Simulation summary

When trigonal Ga4TeSeS2 (P3m1, No. 156) is calculated with MACE-MPA-0+D3(BJ) (machine-learned potential), the minimum optical phonon frequency ω<sub>min</sub> at the Γ point (imaginary modes negative) is 25.50 cm⁻¹.
When WMoS2Se2 (P-6m2) (+3% biaxial strain in the (0001) plane, other dimensions held) is calculated with PBE+D3(BJ), the strain-induced change in total energy is 25.36 meV atom⁻¹ and the mean biaxial stress (tension positive) is 7.007 GPa.
We ran MACE-MPA-0 (machine-learned potential) on AuCu<sub>2</sub>Sn<sub>3</sub> (Cm) ((001)-plane biaxial strain: -0.75%) and found that its strain-induced change in total energy is 0.649 meV atom⁻¹ and its mean biaxial stress (tension positive) is -0.668 GPa.
When SiGe<sub>7</sub> (P-43m) ((110)-plane biaxial strain: -1%) is calculated with Tersoff (force field), the minimum optical phonon frequency ω<sub>min</sub> at the Γ point (imaginary modes negative) is 156.4 cm⁻¹.
When WC-type NbN (P-6m2) is calculated with optB88-vdW, the minimum optical phonon frequency ω<sub>min</sub> at the Γ point (imaginary modes negative) is 515.4 cm⁻¹.
We ran GGA-PBE on calcite-type MgCO<sub>3</sub> ((0001)-plane biaxial strain: +3%) and found that its cell parameter a is 4.826 Å, its cell parameter along the c axis is 14.86 Å, its theoretical density is 2.803 g cm⁻³, its average nearest-neighbour interatomic distance is 1.476 Å, its min. C–1NN distance is 1.303 Å and its distance from C to its farthest first-shell neighbor is 1.303 Å. Measurements on unstrained MgCO3 (magnesite, R-3c) find a = 4.633, c = 15.013 Å (single crystal, natural crystal) and a density of 3 g/cm³.
When a 2D slab of HfNbSeSTe<sub>2</sub> (uniaxial ΔL/L<sub>0</sub> = +4.8% along the in-plane direction orthogonal to a shortest lattice vector) is calculated with GGA-PBEsol, the workfunction is 4.80 eV.
We ran PET-OMat-S (machine-learned potential) on CdHgSeTe (Pmm2) and found that its volume is 33.5 Å³ per atom.